Computed values

Q: What does PBEsol against the same structure give for CaB2O4(I) (compare: structure)?
A: The relative energy ΔE_PBEsol referenced to the lower-energy structure reported for the trial is 44 meV/atom.

Q: What does PBEsol against the same structure give for MgP2O6 (#5) (compare: structure)?
A: The relative energy ΔE_PBEsol referenced to the lower-energy structure reported for the trial is 42 meV/atom.

Q: What does PBEsol against the same structure give for Na3PO4 (#31) (compare: structure)?
A: The relative energy ΔE_PBEsol referenced to the lower-energy structure reported for the trial is 3 meV/atom.

Q: What does PBEsol against the same structure give for SrPtGe (#62) (compare: structure)?
A: The relative energy ΔE_PBEsol referenced to the lower-energy structure reported for the trial is 78 meV/atom.

Q: What does PBEsol against the same structure give for FeSi-type PtGa (compare: structure)?
A: The relative energy ΔE_PBEsol referenced to the lower-energy structure reported for the trial is -26 meV/atom.